Crystal; System; Functional; Remark; Coverage-induced shift of the transition-state energy from its clean-surface value, both relative to the gas phase [eV]
Mo(CO)6* → Mo(CO)5* + CO* on tetragonal MoSi2(112) (Si-terminated) with 4.8 CH3/nm² preadsorbed; cell cross-section 1.65 nm^2; RPBE//rev-vdW-DF2; "the surface itself rearranges; the layer rearranges into a higher form than its reference, and a lower one may exist; it binds differently on the clean surface"; 3.17